DFT results

Q: What does DFT-r2SCAN give for a Zn atom (bonded to 4 O and 1 H; to 4 O without the defect; 1.76 Å from the defect) at interstitial H (charge -1; as H on metal; nearest metals Ga at 1.6 Å, Zn at 1.8 Å, Ga at 3.0 Å, Ga at 3.1 Å and Ga at 3.2 Å) in amorphous Ga-Zn oxide (Ga:Zn = 2:1) (remark: not checked against measurements; a learned potential made the glass; usually not the lowest form at this charge; includes a lasting rearrangement of the glass; without the cell's charged background, about 0.2 eV higher per unit of positive charge; with the core hole its sign may differ)?
A: The initial-state Zn 1s binding energy relative to the average for zinc in the defect-free film is 0.53 eV and the defect-induced initial-state shift in the Zn 1s binding energy of the same atom is 0.27 eV.

Q: What does HSE06 on r2SCAN geometries give for an O atom (bonded to 1 In, 1 Ga and 2 Zn; 3.60 Å from the defect) at an O vacancy with one H 2.3 Å away (charge -1; as H on metal; the missing O was bonded to 1 In, 2 Ga and 1 Zn; the metals nearest to the vacant site are Ga at 1.6 Å, In at 1.7 Å, Ga at 2.5 Å, Zn at 2.6 Å and In at 3.7 Å) in amorphous 1:2:1 indium-gallium-zinc oxide (remark: such values missed their lab check; a learned potential made the glass; metals trap two of the electrons, and in HSE06 such forms are almost never as stable as charge +1)?
A: The C_Q (e²qQ/h) of ¹⁷O is 1.47 MHz.

Task: estimate the RPBE on r2SCAN geometries result for vacancy-mediated migration of zirconium in WSi₂ (tungsten silicide) (I4/mmm) (substituting for W, as a complex with a vacant W site) (remark: the same calculation in r2SCAN missed its lab check; may not be converged with the cell's size; an upper bound).
Answer: diffusion activation energy at constant vacancy concentration 6.38 eV

Task: estimate the r2SCAN+rVV10//rev-vdW-DF2 result for the reaction Mo((CH3)3CN)2(N(CH3)2)2* → Mo((CH3)3CN)2(N(CH3)2)* + N(CH3)2* on Si-terminated Mo5Si3(110) (remark: the same calculation in rev-vdW-DF2 missed its lab check; the barrier may be far too high, as the top wasn't joined to the reactant; no saddle, as the path falls straight to the products).
Answer: peak energy of the proposed reaction pathway with respect to the adsorbed reactant 0.37 eV and apparent barrier along the proposed path, referenced to the gas-phase reactant -2.24 eV